Calculated properties

[DFT-LDA] AgAu₂In [No. 22] (remark: doubtful: it includes the strain energy of another functional's geometry): Au₃In–Ag₃In mixing energy (I4/mmm endmembers as reference) = -35.59 meV/atom